Calculated properties

With DFT (r2SCAN), we obtain for Mg10Zn10Ge2Si18AsN39 [P1] a volume of 10.8 Å³ per atom.
With DFT (r2SCAN), we obtain for InNi3As [P-6m2, no. 187] a shear modulus of 39 GPa and a Young's modulus of 108 GPa.
Calculations on monoclinic ZnSiO3 pyroxene with r2SCAN+rVV10 yield a formation energy of -2.50 eV per atom. When it is measured, the formation enthalpy is -2.616 eV/atom (monoclinic, 298 K).
Calculations on Rb4GeO4 [C2/c, no. 15] with hybrid DFT (HSE06) yield a calculated least direct gap of 4.13 eV, a calculated band gap with spin-orbit coupling of 4.06 eV, a density of 4.13 g/cm³ and an energy above competing phases of -58 meV/atom.
With hybrid DFT (HSE06), we obtain for B14C12N13 [P-3, no. 147] a calculated band gap of 1.08 eV.
Calculations on Al4CoFeMn2 [C2/m, no. 12] with DFT (r2SCAN) yield a density of 5.38 g/cm³, a cohesive energy of 4.09 eV/atom and a states at Fermi level of 0.321 per eV per atom.
With DFT (r2SCAN), we obtain for the Ir3Si2 (10-11) surface [P-3m1, no. 164] a surface energy of 2.15 J/m².
With DFT (r2SCAN), we obtain for Zr2GeSi3 [Pmma] a magnetic moment of 0.00 μB per atom.